Computed values

optB86b-vdW run on FeCo, thin film exposing the (010) face, ~8 Å thick ({110} of the parent cubic lattice), outermost Fe replaced by Ru finished: magnetic moment = 1.72 μB per atom
PBE run on B31 manganese phosphide finished: magnetic moment = 0.69 μB per atom [experiment: saturation moment per atom 0.65 μB (saturation moment per Mn atom)]
PBE run on NbRuO4 (F222, No. 22) finished: magnetic moment = 0.06 μB per atom
PBE run on FePt2Ni (Pmm2) finished: magnetic moment = 1.07 μB per atom
PBEsol run on karelianite (vanadium(III) oxide) finished: magnetic moment = 0.44 μB per atom
PBEsol run on MnCdBr3Cl, two-dimensional structure finished: magnetic moment = 0.83 μB per atom
PBEsol run on RhCo (P-6m2) finished: magnetic moment = 1.17 μB per atom
PW91 run on Rb2KCrF6 (Fm-3m), (110) surface, 6.3 Å film finished: magnetic moment = 0.30 μB per atom
r2SCAN run on CoFe4 (I4/m, No. 87) finished: magnetic moment = 2.49 μB per atom
PBEsol run on fcc nickel(110) surface, 9.8 Å slab finished: magnetic moment = 0.66 μB per atom
LDA (VWN) run on chromium(III) oxychloride (CrOCl) (Pmmn, No. 59), two-dimensional structure, 2L finished: magnetic moment = 1.00 μB per atom
LDA run on Ni3Fe (I4/mmm), (100) surface, 7.0 Å film finished: magnetic moment = 1.16 μB per atom
HSE06 run on H4MnO2Cl2 (C2/m, No. 12) finished: magnetic moment = 0.56 μB per atom
PBEsol run on triiron silicide (Fe3Si) (Fm-3m, No. 225), (110) surface plane, 7.9 Å slab finished: magnetic moment = 1.44 μB per atom
PBEsol run on MgCuFeMo(110) surface (P4mm, No. 99), 7.5 Å slab finished: magnetic moment = 0.64 μB per atom
optB86b-vdW run on MnNbP2 (P-3m1) finished: magnetic moment = 0.48 μB per atom
LDA run on Ni12Ge2AlSi (I4/mmm, No. 139) finished: magnetic moment = 0.00 μB per atom
AM05 run on VTaTi2ZrN5 (Imm2, No. 44) finished: magnetic moment = 0.00 μB per atom
LDA run on iron palladium (FePd) (R-3m, No. 166), (11-20) surface plane, 6.7 Å slab finished: magnetic moment = 1.64 μB per atom
PW91 run on CuCo (P-6m2, No. 187) finished: magnetic moment = 0.76 μB per atom
PBE+rVV10L+U run on CrVO2Br2, two-dimensional structure (remark: doubtful) finished: magnetic moment = 0.83 μB per atom
PBE+D4 run on cupric oxide (CuO), thin film exposing the (101) face, about 8 Å thick, with selenium in place of the outermost oxygen finished: magnetic moment = 0.05 μB per atom
PBE run on CoFeB(110) surface (Fmmm, No. 69), 3.6 Å slab finished: magnetic moment = 1.13 μB per atom
PBE run on Mn2BaP2(101) surface (I4/mmm, No. 139), 3.6 Å slab finished: magnetic moment = 1.25 μB per atom